Simulation summary

Task: estimate the r²SCAN result for monoclinic Ba2GaSnN (001) (P21/m, #11).
Answer: γ_surf 0.48 J/m^2

Q: What does r²SCAN give for orthorhombic Ca3Rh2Sb3 (Cmcm, #63)?
A: The theoretical density is 6.02 g/cm³, the energy relative to competing phases is 33 meV per atom, the cohesive energy is 4.04 eV/atom and the N(E_F) is 0.45 per eV per atom.

Q: What does r²SCAN give for tetragonal FeCo14Ge (P4/mmm, #123)?
A: The heat of formation is 0.02 eV/atom.

Q: What does HSE give for monoclinic InP3O9 (indium metaphosphate) (Cc, #9)?
A: The smallest HSE06 direct gap between the first and second conduction bands near the band edge (up to 5 eV) is 1.36 eV.

Q: What does r²SCAN give for monoclinic Hf5NbN6 (131) (C2/m, #12)?
A: The work function is 2.19 eV.

Task: estimate the r2SCAN0 result for Sr7Zr8Sn(BO3)16 (R-3).
Answer: calculated band gap 6.25 eV

Q: What does r2SCAN+rVV10 give for rhombohedral KZrS2 (R-3m, #166)?
A: The bulk modulus B_0 is 64 GPa.

Task: estimate the r²SCAN result for rhombohedral Na2TlGdCl6 (10-11) (R-3, #148).
Answer: IP 6.85 eV